| Compound | Space group | Case | Method | Remark | Result |
|---|---|---|---|---|---|
| TaSnS4 | P2/m, monoclinic | atomically thin sheet, number of layers: 1 | optB88-vdW | - | density of electronic states g(E) within roughly 0.2 eV on either side of the Fermi level 0.412 states/eV per atom |
| ZrTiC2 | R-3m, rhombohedral | (11-20) facet, 6.4-Å-thick slab | r²SCAN | doubtful | density of electronic states g(E) within roughly 0.2 eV on either side of the Fermi level 0.151 states/eV per atom |
| Ti | P6/mmm | (11-20) surface, 9.0 Å film | GGA-PBEsol | - | density of electronic states g(E) within roughly 0.2 eV on either side of the Fermi level 1.523 states/eV per atom |
| Co | Fm-3m | (111) surface, 6.0 Å film | GGA-PBE | - | density of electronic states g(E) within roughly 0.2 eV on either side of the Fermi level 1.251 states/eV per atom; degree of spin polarisation around E_F -76.94 %; largest local spin magnetic moment μ_spin 1.757 Bohr magnetons |